{"formula": "(CH₃)₃CNH₂* dissociation to CH₃C(CH₂)(CH₃)NH₂* + H* on CH₂CHCH₂/Ru(0001) with 2.9 CH₂CHCH₂ species/nm²", "case": "periodic surface cell of 1.02 square nanometres", "xc": "harmonic transition-state theory on rev-vdW-DF2", "remark": "this method missed its lab check on clean surfaces' barriers; may be too fast, as any rise to the separated fragments isn't counted", "200 °C forward rate constant, log10(k/s⁻¹)": 6.2, "300 °C forward rate constant, log10(k/s⁻¹)": 7.2, "400 °C forward rate constant, log10(k/s⁻¹)": 8.0}